Computed values

We ran PBEsol on cubic PdSbSe (space group P213) and found that its formation energy per atom is -0.45 eV atom⁻¹.